Task: estimate the HSE06@PBE result for a sheet of SnMgO2 (on the lattice of SnCdO2) (remark: doubtful).
Answer: electron affinity 1.77 eV

Task: estimate the hybrid DFT (HSE06) result for a 2D sheet of PbPS3 (+2% biaxial strain in its plane).
Answer: electron affinity 4.04 eV

Task: estimate the DFT (PBEsol) result for a 2D sheet of SnPbSe2 (remark: doubtful).
Answer: electron affinity 3.17 eV

Q: What does DFT (PBE) give for a 2D sheet of SnSSe (remark: doubtful)?
A: The electron affinity is 5.12 eV.

Task: estimate the DFT (PBEsol) result for a 2D sheet of ReNbS2Te2 (remark: doubtful).
Answer: electron affinity 3.61 eV

Q: What does DFT (PBEsol) give for a sheet of WMoSe4 (+2.25% uniaxial strain along a shortest lattice vector)?
A: The electron affinity is 3.79 eV.

Q: What does DFT (PBE) give for a 2D sheet of stannic selenide?
A: The electron affinity is 5.26 eV.

Task: estimate the HSE06@PBE result for a sheet of In3GaSe4 (remark: doubtful).
Answer: electron affinity 4.03 eV